First-principles data

- Cu2ScAlSe4 (I-42m, #121): r2SCAN+D3(BJ)+SOC V/N 22.5 Å^3/atom
- LaCu3Ge (Cm, #8): BEEF-vdW formation energy from the elements -0.33 eV/atom